Calculations on SiH3N(CH3)2 adsorbed on the mixed nickel/silicon-terminated (111) face of NiSi already covered with 3.5 N(CH3)2 species per square nanometer (slab cell with a surface area of 1.16 nm²) with rev-vdW-DF2 (remark: an adsorbed state may be short-lived) yield a max. C-N bond length (adsorbate) of 1.46 Å, a N–Si bond length in the adsorbate of 1.73 Å and a max. Si-H bond length (adsorbate) of 1.50 Å.